Calculated properties

MoSiGe (space group No. 153) / MS0 / volume: 14.0 Å³ per atom